First-principles data

We ran HSE06 on trigonal SrLaIr in No. 156 (remark: doubtful) and found that its mean carrier speed at the Fermi energy is 4.016 10⁵ m/s.

When tetragonal HfTi5N6 in No. 123 is calculated with GGA-PBEsol, the basal-plane resistivity due to electron-phonon scattering at 300 K is 16.35 μΩ cm, the phonon-limited resistivity along the c axis at 300 K is 46.34 μΩ cm, the total EPC strength λ is 0.685 and the conduction-electron mean free path at 300 K is 3.886 nm.

When BaCaZn2In2 in P-3m1 is calculated with AM05, the mean density of states in a window of roughly ±0.2 eV centred on E_F is 0.431 states/eV per atom.

When hexagonal TiWSe2Te2 in No. 187 is calculated with rVV10, the volume per atom is 24.5 A^3/atom.